First-principles data

With DFT (r2SCAN), we obtain for MgTaRuIr (F-43m) a V/N of 15.2 Å³ per atom.
With DFT (PBEsol), we obtain for orthorhombic CsFr3Br4Cl4 (Amm2) a V/N of 41.4 Å³ per atom.
With SG4, we obtain for WC-type ruthenium monoboride (biaxial ε_∥ = -2%, (10-10) plane) a V/N of 9.6 Å³ per atom.
With PET-OMAD-S (machine-learned potential), we obtain for tetragonal Ag2AuZr (I-4m2) a V/N of 17.8 Å³ per atom.